otherwise H-terminated Si(001)-(2×1) with rebonded SB steps, reaction CH3* + H* → CH4(g) (recombinative desorption) at two neighbouring rebonded atoms at a step's foot (Si-CH3 and Si-H), 4.73 nm² surface cell by transition-state theory on HSE06-D3(BJ)//r2SCAN+rVV10 with a CCSD(T) cluster correction (remark: r2SCAN+rVV10 missed its lab check on barriers; a state with two lone dangling bonds may have a lower, spin-polarized form) -> log10 of the rate constant of crossing the barrier in s⁻¹ (400 °C) -11.3, log10 of the rate constant of crossing the barrier in s⁻¹ (600 °C) -5.7, log10 of the rate constant of crossing the barrier in s⁻¹ (800 °C) -2.1, log10 of the rate constant of crossing the barrier in s⁻¹ (1000 °C) 0.3